First-principles data

Q: What does r2SCAN give for ScFe2B2 (Cmmm)?
A: The bulk modulus B is 161 GPa.

Task: estimate the r2SCAN+rVV10 result for SrBiSb (P21/m).
Answer: bulk modulus B 35 GPa

Q: What does r2SCAN+rVV10 give for Na2Pt(OH)6 (P-3)?
A: The bulk modulus B is 39 GPa.

Q: What does r2SCAN give for Cd3PCl3 (Pm)?
A: The bulk modulus B is 14 GPa.

Q: What does r2SCAN give for NdPdBi (F-43m)?
A: The bulk modulus B is 81 GPa.

Task: estimate the r2SCAN+rVV10 result for ZnIn2GeP4 (I-42m).
Answer: bulk modulus B 77 GPa

Q: What does r2SCAN+U+rVV10 give for Sc2TiO5 (Cmc21)?
A: The bulk modulus B is 177 GPa.

Q: What does r2SCAN give for FeCo4Ni4 (I4/mmm)?
A: The bulk modulus B is 216 GPa.

Task: estimate the r2SCAN result for Mn2TiS4 (Cm).
Answer: bulk modulus B 59 GPa

Q: What does r2SCAN+U give for melilite-type K2CoV2O7?
A: The bulk modulus B is 42 GPa.

Q: What does r2SCAN give for Zr2PS2 (R-3m)?
A: The bulk modulus B is 37 GPa.

Q: What does r2SCAN give for BaIr2B2 (I4/mmm)?
A: The bulk modulus B is 109 GPa.

Q: What does r2SCAN+U give for Ba3Y2Cu2PtO10 (C2/m)?
A: The bulk modulus B is 117 GPa.

Q: What does r2SCAN+U give for Al3CrO6 (R3)?
A: The bulk modulus B is 250 GPa.

Q: What does r2SCAN+rVV10 give for Ag2CdSiSeS3 (Pc)?
A: The bulk modulus B is 59 GPa.

Q: What does r2SCAN give for TlVS2 (Amm2)?
A: The bulk modulus B is 46 GPa.

Task: estimate the r2SCAN result for PaCo12B6 (R-3m).
Answer: bulk modulus B 235 GPa

Task: estimate the r2SCAN+U result for Rh2O3(II)-type Fe2O3 (Pbcn).
Answer: bulk modulus B 215 GPa
Measurements on Fe2O3 (hematite, R-3c) find a bulk modulus of 207 GPa (298 K, adiabatic, polycrystalline average).

Q: What does r2SCAN+rVV10 give for Tl2PdSe2 (Pbam)?
A: The bulk modulus B is 43 GPa.

Task: estimate the r2SCAN result for OsAs4 (C2/m).
Answer: bulk modulus B 127 GPa

Q: What does r2SCAN+rVV10 give for CsAsOF4 (P21/c)?
A: The bulk modulus B is 24 GPa.

Task: estimate the r2SCAN result for Sr2Ag2ZrS5 (C2/m).
Answer: bulk modulus B 67 GPa

Q: What does r2SCAN give for InSb2Te4 (R-3m)?
A: The bulk modulus B is 25 GPa.

Task: estimate the r2SCAN+rVV10 result for PdSnSe3 (C2/m).
Answer: bulk modulus B 27 GPa

Q: What does PBEsol give for Sc3Mo4 (I4/mmm)?
A: The bulk modulus B is 115 GPa.

Q: What does r2SCAN give for spodumene (LiAlSi2O6)?
A: The bulk modulus B is 147 GPa.
In experiments on LiAlSi2O6 (C2/c), the bulk modulus is 123.5 GPa (spodumene, single crystal, 298 K, adiabatic).

Task: estimate the r2SCAN+rVV10 result for CaPtP (P63/mmc).
Answer: bulk modulus B 104 GPa

Q: What does r2SCAN give for Mg3InN (Pm-3m)?
A: The bulk modulus B is 77 GPa.

Task: estimate the r2SCAN result for hexagonal zirconium monophosphide.
Answer: bulk modulus B 142 GPa

Task: estimate the r2SCAN result for Ce2FeRu3 (R-3m).
Answer: bulk modulus B 143 GPa

Q: What does r2SCAN give for TaSi (Pnma)?
A: The bulk modulus B is 213 GPa.

Task: estimate the r2SCAN+rVV10 result for Ca2Al3O6F (P-1).
Answer: bulk modulus B 95 GPa